Computed values

Compound	System	Theory	Remark	W–Br distance in the transition state, breaking bond [Å]	Magnitude of the TS imaginary frequency with the slab atoms held fixed [cm^-1]	Bader charge on the adsorbate in the transition state (net) [e]	ΔE_ZPE‡ for the forward reaction [eV]
the reaction WBr5* → WBr4* + Br* on Si-terminated tetragonal WSi2(112) precovered with 7.2 H per nm²	1.24 nm² cell	rev-vdW-DF2	the layer rearranges into a higher form than its reference, and a lower one may exist	3.34	33	-1.41	-0.01